* β-Si₃N₄(0001) slab terminated by 6.0 NH₂ and 6.0 NH per square nanometer of surface, F atom (bonded to Hf; accepting an H bond from N; one of 2 alike) of intact adsorbed HfF4, θ = 0.67 nm⁻²: r2SCAN+rVV10 F–Hf bond length 1.95 Å, H···A hydrogen-bond length (accepted from N) 2.19 Å, Δz above the uppermost heavy atom of the adsorbate-free surface 1.6 Å
* fluorinated m-HfO₂(1̄11) at a coverage of 18.3 F atoms nm⁻², surface F atom (bonded to Hf, and to Al of the adsorbate; 0.1 Å above the adsorbate-free surface's top heavy atom; one of 2 alike) beside reacted AlMe3 (split into CH3Al (on F) and C2H6 (with no bond to the surface)), θ = 0.76 nm⁻²: r2SCAN+rVV10 (remark: the surface is metastable, as it has a lower form; other products may be lower) F–Hf bond length 2.16 Å, F–Al bond length to the adsorbate 1.75 Å
* bare W(110) surface, F atom (bonded to Hf, and to W of the surface; one of 3 alike) of intact adsorbed HfF4, θ = 0.88 nm⁻²: r2SCAN+rVV10 F–Hf bond length 2.05 Å, r(F_ads–W_surf) 2.16 Å, Δz above the uppermost heavy atom of the adsorbate-free surface 2.3 Å
* bare Mo(110), F atom (bonded to Hf, and to Mo of the surface; one of 3 alike) of intact adsorbed HfF4, coverage 0.89 per nm²: r2SCAN+rVV10 F–Hf bond length 2.04 Å, r(F_ads–Mo_surf) 2.19 Å, Δz above the uppermost heavy atom of the adsorbate-free surface 2.3 Å